Within r2SCAN, Zn/W co-substituted Pca2₁ ZrO2 (Zn on 3.12% of cation sites, W on 3.12% of cation sites) (stress-free, one quasi-random Zr30ZnWO64 cell, single domain, axis 1 the long one and 3 along the polarization as counted from fluorite) (remark: not checked against measurements) is found to have an elastic constant C11 of 302 GPa, an elastic constant C22 of 366 GPa, an elastic constant C33 of 365 GPa, an elastic constant C23 of 118 GPa, an elastic constant C13 of 84 GPa and an elastic constant C12 of 112 GPa.
Within r2SCAN, the C(N)–V(N) center in aluminium nitride (in its lowest form at each charge) (remark: not checked against measurements) is found to have a lowest principal value of the elastic dipole (positive if it expands the crystal) (charge 0) of 1.4 eV, a middle principal value of the elastic dipole (positive if it expands the crystal) (charge 0) of 4.3 eV and a highest principal value of the elastic dipole (positive if it expands the crystal) (charge 0) of 5.9 eV.